Calculated properties

niobium aluminum carbide NbAl15C8 in P3m1, trigonal / DFT-HSE06 / computed band gap 0.00 eV
Ag8Al7CrO16 in P-3m1 / r2SCANh / computed band gap 2.49 eV